Simulation summary

Ru(PF2)2(PF3)* → Ru(PF2)2* + PF3* on Ru(0001) by harmonic transition-state theory on optB88-vdW//rev-vdW-DF2 (remark: the same calculation in rev-vdW-DF2 missed its lab check on barriers; a ligand is bound by another atom than usual) -> log10(kf/s⁻¹) at 200 °C 8.3, log10(kf/s⁻¹) at 300 °C 9.2, log10(kf/s⁻¹) at 400 °C 9.7
(012) twinning interface in monoclinic ZrO2 by r2SCAN meta-GGA (remark: from thin grains and few k-points, so it can be tenths of an eV off; the two grains' band edges are offset, which narrows the gap; a lower structure may exist; may depend on the cell's size) -> highest occupied level relative to the bulk valence band maximum -0.10 eV, lowest unoccupied state energy referenced to the bulk conduction-band minimum -0.01 eV
(2×1)-reconstructed Si(100) with each dimer atom capped by a single H compared with amorphous SiO2 bearing 4.1 OH/nm², initial uptake of SiH3Cl with no inhibitor, 10 Pa precursor partial pressure by transition-state theory on optB88-vdW//r2SCAN+rVV10 (no better than guessing on published processes) (remark: r2SCAN+rVV10 missed its lab check on sticking probabilities; first steps on ideal surfaces, not a film's selectivity; one patch of a glass that a learned potential made; the slab has a lower form; this approach missed its lab check on selectivity) -> base-10 logarithm of the ratio of uptake rates on H-passivated Si versus SiO2 at 400 °C -5.8, base-10 logarithm of the ratio of uptake rates on H-passivated Si versus SiO2 at 500 °C -4.8, base-10 logarithm of the ratio of uptake rates on H-passivated Si versus SiO2 at 600 °C -4.1
clean Si(001) 2×1, reaction SiHCl3(g) → SiCl3* + H* (dissociative adsorption) at neighbouring atoms of two dimers in one row (bare Ge and bare Ge), cell cross-section 2.36 nm² parallel to the surface by r2SCAN+rVV10 -> zero-point vibrational contribution to the activation energy out of the adsorbed precursor state -0.06 eV, ZPE correction to the transition state energy, referenced to the separated reactants -0.06 eV, zero-point vibrational energy (ZPVE) correction to the adsorption energy of the reactant before it reacts 0.01 eV
isolated neutral Ca–Bi atom pair, spin treatment: unrestricted, state: lowest found by scalar-relativistic r2SCAN -> net number of unpaired spins at a separation of 1.3 Å 1, net number of unpaired spins at a separation of 1.4 Å 1, net number of unpaired spins at a separation of 1.5 Å 1, net number of unpaired spins at a separation of 1.6 Å 1, net number of unpaired spins at a separation of 1.8 Å 1, net number of unpaired spins at a separation of 2 Å 1
CsCl-type NiAl Σ3 (110)/(114)[1-10] asymmetric tilt grain boundary by DFT (PBEsol) (remark: not checked against measurements) -> work of separation per unit area 3.64 J/m2
A-La2O3, substitutional carbon impurity at the oxygen site (C_O), charge -1, spin 1/2, on the O site with 6 La at a mean 2.73 Å, about D3d symmetry, nucleus: C with 6 La at 2.73 to 2.74 Å, part of the defect and with the most spin by HSE06 hybrid DFT -> ¹³C Fermi contact term a 16.5 MHz, axial component b of the carbon-13 hyperfine tensor (A∥ = a + 2b) 55.4 MHz, spin-up minus spin-down electron count in the atom's Voronoi cell 0.798 electrons, l = 0 projected spin population in the atom's PAW sphere 0.014 electrons, site-projected net spin of p character (PAW sphere) 0.334 electrons
amorphous In-Ga-Zn-O (In:Ga:Zn = 2:1:3), O atom (neighbours Zn at 1.86 Å (which has 3 O), In at 2.15 Å (6 O), In at 2.17 Å (6 O), In at 2.31 Å (5 O); 2.54 Å from the defect) at an O vacancy (charge 0; the missing O was bonded to 2 In, 1 Ga and 1 Zn; nearest metals Ga at 1.7 Å, In at 2.1 Å, In at 2.4 Å, Zn at 2.7 Å and Zn at 2.9 Å) by LAK on r2SCAN geometries (remark: such values missed their lab check; a learned potential made the glass; it may ionize in a larger cell) -> C_Q(¹⁷O) 2.29 MHz, quadrupole asymmetry parameter η 0.69